Compound & Symmetry & Theory & ρλ along the worst axis [×10⁻¹⁶ Ω m²] \\
\hline
LaNiGe$_2$ & Cmcm & r2SCAN & 25.2 \\